{"formula": "CuFeO2", "sg": "#199", "lab value": "CuFeO2 (R-3m): band gap 1.5 eV (p-type)", "xc": "r²SCAN+U", "computed band gap E_g [eV]": 2.1}
{"formula": "NaMn3CrTe5", "sg": "Ama2", "xc": "HSE", "computed band gap E_g [eV]": 0.5}
{"formula": "Mn2WO6", "sg": "#150", "xc": "r²SCAN+U", "computed band gap E_g [eV]": 0.4}
{"formula": "Y4MnCoSi4", "sg": "#11", "xc": "r²SCAN", "computed band gap E_g [eV]": 0.0}
{"formula": "Ca2Ga2TaN5", "sg": "#36", "case": "treated as non-magnetic", "xc": "r²SCAN", "computed band gap E_g [eV]": 2.3}
{"formula": "Ba5SrAuScHf2Ti2O18", "sg": "Imm2", "xc": "HSE", "computed band gap E_g [eV]": 2.6}
{"formula": "SmAgUO5", "sg": "#61", "xc": "r²SCAN", "remark": "4f levels left out", "computed band gap E_g [eV]": 1.4}
{"formula": "CoAlO3", "sg": "#148", "xc": "HSE", "computed band gap E_g [eV]": 4.5}
{"formula": "TbMnAsTe", "sg": "#59", "xc": "HSE", "remark": "4f levels left out", "computed band gap E_g [eV]": 0.6}
{"formula": "OsSbTe", "sg": "#14", "xc": "G0W0 with spin-orbit coupling", "computed band gap E_g [eV]": 1.2}
{"formula": "BaBe(CO3)2", "sg": "#122", "xc": "HSE", "computed band gap E_g [eV]": 6.5}
{"formula": "YCo", "sg": "#166", "xc": "r²SCAN", "computed band gap E_g [eV]": 0.0}